Simulation summary

When SrO (Fm-3m) is measured, the thermal conductivity is 10 W/(m K) (ceramic, 298 K) and the thermal conductivity is 12 W/(m K) (rocksalt, 298 K). Calculations on rock-salt strontium monoxide with r2SCAN meta-GGA yield a BTE-calculated LTC along the a axis at 300 K using r2SCAN of 13.31 W/m-K, a lattice contribution to the thermal conductivity along b at 300 K (Boltzmann transport, r2SCAN meta-GGA) of 13.31 W/m-K, a r2SCAN BTE lattice thermal conductivity along c at 300 K of 13.31 W/m-K, a phonon MFP at 50% of cumulative κ$_{L}$ at 300 K from the Boltzmann transport equation with r2SCAN of 99.1 nm, an isotopically pure average lattice thermal conductivity at 300 K (r2SCAN, BTE) of 13.35 W/m-K and a four-phonon (4ph) share of scattering among the phonons responsible for heat transport at 300 K from the Peierls–Boltzmann equation in r2SCAN of 12.3 %.